Calculated properties

| Crystal | Case | Method | Remark | Result |
|---|---|---|---|---|
| Cl-covered Si(001)-2×1 | band of the umbrella of GeH3 bonded to Ge (one mode per cell) at the reacting site after the step GeH4(g) + Cl* → GeH3* + HCl(g) (at a surface Ge atom next to Si), 2.4 nm² cell | DFT-PBEsol | not checked against measurements; the product may have lower forms; rough, from few k-points | in-plane IR intensity per cell (x + y) 90 km/mol |
| α-cristobalite SiO$_2$(101) at a coverage of 4.9 NH$_2$ nm⁻² | band of the rock of NH2 bonded to Hf and Si (2 modes per cell) at the reacting site after the step N-H* + Hf(NEtMe)4 → N-Hf(NEtMe)3* + HNEtMe, 1.6 nm² supercell | DFT-PBEsol | not checked against measurements; one of several forms of this termination; the product may have lower forms; less sure, as it couples to atoms that were held; rough, from few k-points | in-plane IR intensity per cell (x + y) 130 km/mol |
| Ge(100)-2×1 saturated with one OH and one H per dimer (OH groups aligned on one side of the row) | band of the bend of OH bonded to Ge (the lower in wavenumber of 2 such; one mode per cell) at the reacting site after the step O-H* + Hf(NEtMe)4 → O-Hf(NEtMe)3* + HNEtMe, 1.3 nm² supercell | DFT-PBEsol | not checked against measurements; the product may have lower forms; rough, from few k-points | in-plane IR intensity per cell (x + y) 250 km/mol |
| (0001) surface of β-Si$_3$N$_4$ bearing 6.0 NH$_2$ and 6.0 NH per square nanometer | band of the symmetric C-H stretch of CH3 bonded to N (mixed with the C-H stretch of CH2 bonded to C and N; one mode per cell) at the reacting site after the step N-H* + Hf(NEtMe)4 → N-Hf(NEtMe)3* + HNEtMe, 1.5 nm² supercell | r2SCAN+rVV10 | not checked against measurements; the product may have lower forms | infrared intensity per cell for polarization perpendicular to the surface 97 km/mol |
| hydroxylated α-Al$_2$O$_3$(0001) slab bearing 15.3 bridging OH per square nanometer of surface | band of the skeletal bend at Mo bonded to five F and O (one mode per cell) at the reacting site before the step O-MoF5* + H2O → O-MoF4(OH)* + HF (earlier: MoF6 binds at O-H and loses F as HF), 1.4 nm² supercell | DFT-PBEsol | not checked against measurements; less sure, as it couples to atoms that were held; rough, from few k-points | in-plane IR intensity per cell (x + y) 1.9 km/mol |
| hydroxylated monoclinic HfO$_2$($\bar{1}$11) with terminal and bridging OH densities of 2.3 and 2.3 nm⁻² respectively | band of the wag of CH2 bonded to C and Zn (mixed with the rock of CH3 bonded to C; one mode per cell) at the reacting site after the step O-H* + ZnEt2 → O-ZnEt* + C2H6, 1.3 nm² supercell | DFT-PBEsol | not checked against measurements; the product may have lower forms | infrared intensity per cell for polarization perpendicular to the surface 1.8 km/mol |